DFT results

With ωB97M-V/SMD//B3LYP-D4, we obtain for the first transition state in the aqueous cleavage of the Si-O bond of Si(NH2)2(OH)-OSiH3 (a cluster model of silicon oxynitride) by F⁻ (3 further explicit waters, etchant at 1 mol/L, associative path; at this point: Si-F forms) a Si-O Wiberg bond order (bond to the leaving group) of 0.67, an intrinsic atomic orbital charge on the central Si of 1.84 e, an intrinsic atomic orbital charge on the leaving O of -1.03 e and a Si-F Wiberg bond order (forming bond) of 0.14.
Calculations on the fourth transition state in the aqueous cleavage of the Si-O bond of Si(NHSiH3)(OSiH3)(OH)-OSiH3 (a cluster model of silicon oxynitride) by water (helped by H3PO4) (3 further explicit waters, etchant at 1 mol/L, associative path; at this point: Si-O breaks) with ωB97M-V/SMD//B3LYP-D4 yield a Si-O Wiberg bond order (bond to the leaving group) of 0.20, an intrinsic atomic orbital charge on the central Si of 1.88 e and an intrinsic atomic orbital charge on the leaving O of -0.87 e.
With ωB97M-V/SMD//B3LYP-D4, we obtain for the second intermediate in the aqueous cleavage of the Si-O bond of Si(OSiH3)2F-OSiH3 (a cluster model of SiO2) by H2O2 (keeping its O-O bond) (3 further explicit waters, etchant at 1 mol/L, associative path; at this point: adduct) a Si-O Wiberg bond order (bond to the leaving group) of 0.41, an intrinsic atomic orbital charge on the central Si of 1.90 e and an intrinsic atomic orbital charge on the leaving O of -0.86 e.
With ωB97M-V/SMD//B3LYP-D4, we obtain for the second intermediate in the aqueous cleavage of the Si-O bond of Si(OH)F2-OSiH3 (a cluster model of SiO2) by F⁻ with NH4⁺ (3 further explicit waters, etchant at 1 mol/L, its parts already together, associative path; at this point: adduct) a Si-O Wiberg bond order (bond to the leaving group) of 0.54, an intrinsic atomic orbital charge on the central Si of 1.93 e and an intrinsic atomic orbital charge on the leaving O of -1.01 e.
With ωB97M-V/SMD//B3LYP-D4, we obtain for the first transition state in the aqueous cleavage of the Si-O bond of SiH2(SiH3)-OH (a cluster model of silicon) by H3PO4 (3 further explicit waters, etchant at 1 mol/L, associative path; at this point: Si-O forms and H transfer) a Si-O Wiberg bond order (bond to the leaving group) of 0.46, an intrinsic atomic orbital charge on the central Si of 0.82 e, an intrinsic atomic orbital charge on the leaving O of -0.82 e and a Si-O Wiberg bond order (forming bond) of 0.35.
With ωB97M-V/SMD//B3LYP-D4, we obtain for the intermediate in the aqueous cleavage of the Si-O bond of Si(OH)2-O in the ring Si(OH)2O(Si(OH)2O)3 (a cluster model of SiO2) by F⁻ (3 further explicit waters, etchant at 1 mol/L, associative path; at this point: adduct) a Si-O Wiberg bond order (bond to the leaving group) of 0.64, an intrinsic atomic orbital charge on the central Si of 1.92 e, an intrinsic atomic orbital charge on the leaving O of -1.02 e and a Si-F Wiberg bond order (new bond) of 0.47.
With ωB97M-V/SMD//B3LYP-D4, we obtain for the second transition state in the aqueous cleavage of the Si-O bond of Si(OSiH3)2(OH)-OSiH3 (a cluster model of SiO2) by water (helped by ethylenediamine) (3 further explicit waters, etchant at 1 mol/L, associative path; at this point: H transfer) a Si-O Wiberg bond order (bond to the leaving group) of 0.53, an intrinsic atomic orbital charge on the central Si of 1.84 e and an intrinsic atomic orbital charge on the leaving O of -1.02 e.
With ωB97M-V/SMD//B3LYP-D4, we obtain for the first transition state in the aqueous cleavage of the Si-O bond of Si(OSiH3)F2-OSiH3 (a cluster model of SiO2) by NH2OH (by its O) (3 further explicit waters, etchant at 1 mol/L, associative path; at this point: Si-O forms) a Si-O Wiberg bond order (bond to the leaving group) of 0.75, an intrinsic atomic orbital charge on the central Si of 2.02 e, an intrinsic atomic orbital charge on the leaving O of -1.01 e and a Si-O Wiberg bond order (forming bond) of 0.18.
Calculations on the first transition state in the aqueous cleavage of the Si-O bond of Si(CH3)2F-OSiH3 (a cluster model of a low-k organosilicate) by F⁻ (3 further explicit waters, etchant at 1 mol/L, associative path; at this point: Si-F forms) with ωB97M-V/SMD//B3LYP-D4 yield a Si-O Wiberg bond order (bond to the leaving group) of 0.72, an intrinsic atomic orbital charge on the central Si of 1.75 e, an intrinsic atomic orbital charge on the leaving O of -1.01 e and a Si-F Wiberg bond order (forming bond) of 0.15.
With ωB97M-V/SMD//B3LYP-D4, we obtain for the second intermediate in the aqueous cleavage of the Si-O bond of SiF3-OSiH3 (a cluster model of SiO2) by water (helped by ethylenediamine) (3 further explicit waters, etchant at 1 mol/L, associative path; at this point: adduct) a Si-O Wiberg bond order (bond to the leaving group) of 0.50, an intrinsic atomic orbital charge on the central Si of 1.91 e and an intrinsic atomic orbital charge on the leaving O of -1.01 e.
With ωB97M-V/SMD//B3LYP-D4, we obtain for the second transition state in the aqueous cleavage of the Si-O bond of Si(OH)3-OSi(OH)3 (a cluster model of SiO2) by HF with HCl (3 further explicit waters, etchant at 1 mol/L, its parts already together, associative path; at this point: H transfer) a Si-O Wiberg bond order (bond to the leaving group) of 0.45, an intrinsic atomic orbital charge on the central Si of 1.93 e and an intrinsic atomic orbital charge on the leaving O of -0.95 e.
With ωB97M-V/SMD//B3LYP-D4, we obtain for the third transition state in the aqueous cleavage of the Si-O bond of Si(OH)2-O in the ring Si(OH)2O(SiH2O)4 (a cluster model of SiO2) by acid hydrolysis with H3O⁺ (3 further explicit waters, etchant at 1 mol/L, associative path; at this point: Si-O breaks and 2 H transfers) a Si-O Wiberg bond order (bond to the leaving group) of 0.34, an intrinsic atomic orbital charge on the central Si of 1.90 e and an intrinsic atomic orbital charge on the leaving O of -0.84 e.